Calculated properties

Compound  Symmetry  System  Functional  Remark  Result  observed
bare bixbyite Y2O3(111)  -  etch step (*Br)2(*O)2(*OH)3YBr → the surface without it + YBr3(g) (YBr3 leaving; once the site has reacted with 3 HBr), 1.94 nm² cell  rev-vdW-DF2//r2SCAN+rVV10  not checked against measurements  ΔE_rxn (to separated products) 5.22 eV  -
the aqueous cleavage of the Si-O bond of SiF3-OGa(OH)2(H2O) (a cluster model of a silicate of Ga) by F⁻  -  3 further explicit waters, etchant at 1 mol/L, associative path  ωB97M-V/SMD//B3LYP-D4  this method missed its lab check; the change with temperature is unreliable; the metal has fewer neighbors than in many solids, so may react far more easily than its film; the metal may hold too few waters; forms with a further bridge, which can be much lower, were left out  Gibbs free energy barrier at 80 °C (largest rise from the reactants or any preceding minimum) 31.4 kJ mol⁻¹; per-bond log10 TST rate (rate in s⁻¹) for 1 M etchant at T = 80 °C 8.2  -
amorphous Al2O3 between Mo(110) electrodes with 6.2 more O per nm²  -  Al atom (bonded to 5 O at 1.79 to 2.01 Å and 1 Cl at 2.49 Å; bonded to the added Cl; 3.5 Å into the amorphous Al2O3 from the electrode's outer plane) at interstitial Cl (2.2 Å into the amorphous Al2O3 from the electrode's outer plane) in a stack  r2SCAN ΔSCF  atoms' shifts narrowly missed their lab check; one small model of the interface; the stack has a lower, rebuilt form; includes a wider rearrangement of the stack; the frozen core made Al's shifts 12% off in test molecules  Al 2p core-level shift relative to the same atom in the defect-free structure -0.19 eV  -
N2H4/Al(111), clean surface  -  molecularly adsorbed at 0.91 per nm²  r2SCAN+rVV10  this method missed its lab check  adsorption energy, negative when adsorption is favourable -0.93 eV  -
amorphous In-Ga-O with In:Ga = 1:2  -  O atom (bonded to 2 In and 2 Ga at 1.82 to 2.29 Å), pristine, quenched model 6  r2SCAN  such values missed their lab check; a learned potential made the glass  NQCC C_Q for ¹⁷O -2.40 MHz; EFG tensor asymmetry 0.68  -
monoclinic hafnia  P2_1/c, no. 14  lanthanum–lutetium defect pair (La_Hf–Lu_Hf), spin-1/2 center with charge -1 and roughly C1 symmetry  HSE06  this charge is never the stable one  spin population summed over all Hf atoms -0.02 electrons; spin population summed over all La atoms 0.03 electrons; spin population summed over all Lu atoms -0.01 electrons; spin population summed over all O atoms 0.99 electrons  -
substitutional defect Pb_Se in an unsupported 2H-MoSe2 sheet one monolayer thick  -  -  rev-vdW-DF2  not checked against measurements  neutral-defect formation energy vs. fcc Pb and solid Se 2.54 eV  -
monoclinic InGaZnO4  P2/m, no. 10  Tc at the Ga position, Ga and Zn ordered in rows, charge +1, spin 3/2, about Cs symmetry, nucleus: Tc with 5 O at 1.89 to 2.09 Å, part of the defect and with the most spin  PBEsol on HSE06 geometries  transition-metal guests' couplings missed their lab check; the orbital term is left out, and may be large  A_iso(⁹⁹Tc) -209 MHz; technetium-99 anisotropic hyperfine coupling b (A∥ = a + 2b) -14.4 MHz  -
rhodium aluminide  Pm-3m, no. 221  vacancy-mediated migration of vanadium, occupying the Al lattice site, associated with a missing Al atom  optB86b-vdW on r2SCAN geometries  not checked against measurements; activation energies built on it missed their lab check  Em (3D) 2.72 eV; maximum saddle-point energy of the dopant-moving jumps, with the lowest dopant–vacancy pair as zero 2.72 eV  -
gaseous SeMe(NHtBu)  -  name: (tert-butylamido)(methyl)selenium  binary-encounter-Bethe (BEB) theory on G0W0 levels//ωB97X-D3(BJ)  not checked against measurements  electron-impact TICS at 10 eV 0.624 Å²; electron-impact TICS at 12 eV 1.50 Å²; electron-impact TICS at 15 eV 3.85 Å²; electron-impact TICS at 20 eV 8.91 Å²; electron-impact TICS at 30 eV 16.0 Å²; electron-impact TICS at 50 eV 21.4 Å²  -
cobalt  P6_3/mmc, no. 194  (30-34) facet, non-reconstructed, misoriented from (10-11), terraces capped by a narrowly spaced plane pair, second most energetically favorable edge termination at the PBEsol level, its lowest-coordination site being Co with 7 nearest neighbors  RPBE on rescaled PBEsol geometries  not checked against measurements  surface formation energy 2.22 J/m^2  Co (phase not stated): mean surface energy 2.282 J/m² (high temperature, printed temperature unit doubtful)
adsorbate-free Ta(110)  -  reaction NH3 → NH2* + H* (dissociative adsorption), surface supercell of 1.23 nm²  rev-vdW-DF2//r2SCAN+rVV10  not checked against measurements  reactant adsorption energy (negative if bound) -1.06 eV; ΔE_rxn from the separated reactants to the product -2.35 eV  -